First-principles data

TiSi2 (Fddd), Si migration by the vacancy mechanism, self-diffusion, axes a < b < c by optB86b-vdW on r²SCAN geometries (remark: not checked against measurements; activation energies built on it missed their lab check) -> migration barrier (within the (001) plane) 0.39 eV, upper bound on the migration barrier (in all three dimensions) 0.67 eV